Simulation summary

r²SCAN+rVV10 gives the band of the Hf-Cl stretch of Cl bonded to Hf (mixed with the motion of the slab's own bonds; 3 modes per cell) at the reacting site after the step Al-O-H* + HfCl4 → Al-O-HfCl3* + HCl (earlier: AlMe3 monomer binds at O-H and loses Me as CH4, then H2O replaces the grafted group's Me with OH, releasing CH4 (twice)) on α-cristobalite SiO2(101) with 4.9 single silanols per nm² (1.6 nm² cell) (remark: not checked against measurements; the product may have lower forms; less sure, as it couples to atoms that were held) an IR band intensity per simulation cell (electric field along the surface normal) of 36 km/mol.